Computed values

Task: estimate the rev-vdW-DF2 result for CF adsorbed on Ir(111).
Answer: shortest C–Ir bond length between adsorbate and surface 2.01 Å and d(C–F) in the adsorbate 1.33 Å